1. ordered ZrS0.75Se0.5Te0.75 (P3m1, #156): rVV10 volume 27 Å³/atom
2. Hf3TaCN3 (Pmm2, #25): PBEsol (remark: doubtful: the k-mesh, or the interpolation on it, may be too coarse) density of states within about 0.2 eV of the Fermi level 0.296 states/eV per atom
3. BaIn2 (Imma, #74), +0.75% biaxial strain parallel to (001): HSE06 density of states within about 0.2 eV of the Fermi level 0.154 states/eV per atom, energy relative to the unstrained cell 0.759 meV/atom, mean in-plane stress, positive in tension 0.472 GPa
4. Pb3SnS4 (Amm2, #38), +0.8% biaxial strain parallel to (001): rVV10 energy relative to the unstrained cell 1.285 meV/atom, mean in-plane stress, positive in tension 0.954 GPa